Q: What does rev-vdW-DF2 give for SbAs$_{3}$Se$_{6}$ (space group Pmc2$_{1}$, orthorhombic)?
A: The atomic volume is 25.2 A^3/atom.

Q: What does Stillinger-Weber (force field) give for HgZnSeTe (space group Pmn21)?
A: The atomic volume is 27.8 A^3/atom.